Calculated properties

r2SCAN meta-GGA gives KMgH3 in Pm-3m a magnetic moment per atom of 0.00 μ_B/atom.
r²SCAN+rVV10 gives In2BiAs in I-42d a formation energy of -0.18 eV per atom.
r2SCAN meta-GGA gives Fe2TaAl in P4/mmm a G of 115 GPa and an E of 279 GPa.
r²SCAN+DMFT at 600 K with a fixed double counting gives L12 Ni3Ge in Pm-3m (double counting: fixed, bands: r2scan, kelvin: 600) a smaller of the magnetic-ion shares of the valence and conduction band edge states in DMFT, taken as 0 when no gap exists or a wide band sets it of 0.00 %.
r2SCAN meta-GGA gives a FeCo3Al2(10-13) slab in P-3m1 an electron work function of 4.58 eV.
r2SCAN meta-GGA gives a Fe8Co2Ga(201) slab in C2/m a surface energy γ of 2.37 J/m².
PBEsol+DMFT at 600 K with a fixed double counting gives Ti3CO in C2/c a smaller of the magnetic-ion shares of the valence and conduction band edge states in DMFT, taken as 0 when no gap exists or a wide band sets it of 0.00 %.
r²SCAN+U gives angelellite (Fe4O3(AsO4)2) a net moment per magnetic atom from an unconstrained noncollinear calculation of 0.00 μB.
r2SCAN meta-GGA predicts that a Zr3Zn11(031) slab in Immm has a surface energy γ of 1.56 J/m².
r2SCAN meta-GGA predicts that V5GaC2 in Immm has a formation energy of -0.48 eV per atom.
r2SCAN meta-GGA predicts that MoP4 in C2/c has a magnetic moment per atom of 0.00 μ_B/atom.
r2SCAN meta-GGA predicts that a half-Heusler YPdSb(210) slab in F-43m has a surface energy γ of 1.26 J/m².
r²SCAN+U gives BaM in P6_3/mmc a theoretical density of 5.26 g/cm3 and an energy above the convex hull of competing phases of 0 meV/atom. Experiment gives BaFe12O19 (P63/mmc) a density of 5.28 g/cm³ (magnetoplumbite, M-type).
r²SCAN+rVV10 gives a Sn5Se6(110) slab in C2/m an ionization energy of 4.82 eV.
r2SCAN meta-GGA predicts that NiHf2N2 in I4/mmm has a magnetic moment per atom of 0.00 μ_B/atom.
r2SCAN meta-GGA gives SrMg3Si4O12 in C2 a theoretical density of 3.47 g/cm3, an energy above the convex hull of competing phases of 32 meV/atom and an E_coh of 6.08 eV per atom.